DFT results

Pt15Hg2Pb4Bi8Te2 in R-3m by r²SCAN+rVV10 → volume 22.2 Å³/atom
ω-phase FeCu$_{2}$Al$_{7}$, neutral Fe vacancy, Fe-rich regime by r²SCAN → formation energy 2.35 eV
RbTaTeO6 in Imma by HSE → volume 15.0 Å³/atom
CaMgZnP$_{2}$ in P2/m by r²SCAN → ionisation energy of a hydrogen-like donor 22.5 meV, hydrogenic donor radius 19.5 Å, static dielectric constant for point-charge screening 15.7